Simulation summary

At the PBEsol+D3(BJ) level, the vacancy-ordered double perovskite Cs2SnCl6(110) surface (Fm-3m) (11.0 Å thick film) shows an electron affinity of 4.22 eV.
At the DFT (LDA) level, a sheet of Sb2Se3 (Pnma) (1 layer) shows an electron affinity of 4.70 eV. As measured, Sb2Se3 (Pnma) has an electron affinity of 4.15 eV.
According to DFT-PBE, the (11-20) surface of Si3C (P3m1) (6.8 Å film) has an electron affinity of 4.50 eV.
According to DFT-PBEsol, the Na2LiN3O6(010) surface (Imm2) (5.1 Å thick film) has an electron affinity of 2.67 eV.
According to DFT (LDA), the SC16 GaAs(001) surface (10.6 Å thick film) has an electron affinity of 4.33 eV. In the lab, GaAs (cubic, F-43m) shows an electron affinity of 4.07 eV.
At the DFT-PBE level, the Pb3C2Ge(11-20) surface (P3m1) (4.0 Å thick film) shows an electron affinity of 4.14 eV.
According to LAK, the (100) surface of Li2PbGeS4 (I-42m) (16.2 Å film) has an electron affinity of 4.27 eV.
According to DFT (LDA), the CeRhAs(010) surface (Pnma) (4.3 Å thick film) has an electron affinity of 3.95 eV.
At the DFT-HSE06 level, the CuPt-ordered In0.5Ga0.5Sb(11-20) surface (R3m) (4.5 Å thick film) shows an electron affinity of 3.61 eV.
At the DFT-PBE level, the B2NP(11-20) surface (R3m) (8.7 Å thick film) shows an electron affinity of 4.59 eV.
At the DFT-HSE06 level, the (100) surface of TiO2(B) (C2/m) (11.5 Å film) shows an electron affinity of 4.07 eV. Experimentally, TiO2 (phase not stated) has an electron affinity of 4 eV.
According to DFT-PBEsol, the ordered ZnSe0.2Te0.8(100) surface (Imm2) (6.4 Å thick film) has an electron affinity of 3.78 eV.
According to revPBE+D3(BJ), the CsGaS2-mC16(001) surface (C2/c) (11.0 Å thick film) has an electron affinity of 2.29 eV.
At the DFT-HSE06 level, a neutral Se-on-Te antisite (Se_Te) (next to 2 Bi and 1 Sc) in a sheet of BiScSeTe2 (20-atom supercell) (remark: doubtful) shows an electron affinity of 4.43 eV.
At the DFT-HSE06 level, the In2GaAs3(100) surface (I-4m2) (6.3 Å thick film) shows an electron affinity of 4.43 eV.
According to HSE06@PBE, the rutile-type SiO2(100) surface (12.6 Å thick film) has an electron affinity of 3.29 eV. Experimentally, SiO2 (phase not stated) has an electron affinity of 0.9 eV.
At the DFT-PBEsol level, the (010) surface of SnGeO4 (Cmmm) (6.6 Å film) shows an electron affinity of 6.38 eV.
At the DFT-r2SCAN level, the BAl2P2As(100) surface (Imm2) (3.7 Å thick film) shows an electron affinity of 3.80 eV.
At the DFT-PBE level, the SnSi2Ge3(010) surface (Imm2) (d_slab = 18.2 Å, hydrogen termination) shows an electron affinity of 3.49 eV.
According to DFT-PBE, the (11-20) surface of CaGa2As2 (R-3m) (4.0 Å film) has an electron affinity of 3.04 eV.
At the DFT-PBE level, the rutile GeO2(001) surface (P4_2/mnm) (8.7 Å thick film) shows an electron affinity of 6.59 eV.
According to vdW-DF-cx, the ScAl5N6(010) surface (C2/m) (8.8 Å thick film) has an electron affinity of 4.00 eV.
At the DFT-r2SCAN level, the (110) surface of half-Heusler LuNiSb (F-43m) (4.4 Å film) shows an electron affinity of 3.28 eV.
According to PBE+D3(BJ), the ordered AlP0.75As0.25(010) surface (Cm) (7.8 Å thick film) has an electron affinity of 4.19 eV.
According to r²SCAN+D3(BJ), a sheet of BiSbTe3 (R-3m) (1 layer) (remark: doubtful) has an electron affinity of 4.21 eV.
At the HSE06@PBE level, the Si(111) surface (d_slab = 12.6 Å, hydrogen termination) shows an electron affinity of 3.51 eV.
At the rev-vdW-DF2 level, an isolated sheet of scacchite (MnCl2) (number of layers: 3) (remark: not the ground state) shows an electron affinity of 4.95 eV.
At the DFT (LDA) level, the pyrite-type PtP2(001) surface (Pa-3) (5.7 Å thick film) shows an electron affinity of 5.17 eV.
At the DFT-PBEsol level, the wurtzite ZnS(11-20) surface (P6_3mc) (11.3 Å thick film) shows an electron affinity of 3.57 eV. In experiments on ZnS (phase not stated), the electron affinity is 3.9 eV (300 K).
According to DFT-PBEsol, the (100) face of scrutinyite (PbO2) (5.1 Å thick film) has an electron affinity of 6.91 eV.
According to DFT-PBEsol, the YAlO3(11-20) surface (R-3c) (7.9 Å thick film) has an electron affinity of 2.51 eV.
At the HSE03 level, the (010) surface of Al5P2As3 (Cm) (7.9 Å film) shows an electron affinity of 4.16 eV.